First-principles data

Crystal & Symmetry & Theory & 450 nm reflectance [%] & 550 nm reflectance [%] & 633 nm reflectance [%] & 650 nm reflectance [%] \\
\hline
Fe3GaAs & P-6m2 & DFT (r2SCAN) & 50 & 54 & 55 & 55 \\
SrMgCu4 & F-43m & DFT (r2SCAN) & 51 & 65 & 70 & 71 \\
Ag6ZnGa8 & R-3 & DFT (r2SCAN) & 74 & 74 & 73 & 73 \\
Sc2Mg2Ag2AuTl & P-4m2 & DFT (r2SCAN) & 44 & 40 & 51 & 53 \\
Pt3Ga7 & Im-3m & DFT (r2SCAN) & 49 & 55 & 56 & 56 \\
Ba2Au2In & Cmmm & DFT (r2SCAN) & 50 & 38 & 44 & 46 \\
LuAsSe & Pnma & DFT (r2SCAN) & 32 & 47 & 49 & 50 \\
NbWZn4 & F-43m & DFT (r2SCAN) & 50 & 52 & 50 & 51 \\